Simulation summary

At the MACE-MPA-0 (machine-learned potential) level, In3AlP2Sb2 (P3m1) shows a ΔHf of -0.18 eV per atom.
At the DFT-r2SCAN level, Sr6Cu2AuBi3 (Immm) shows a ΔHf of -0.69 eV per atom.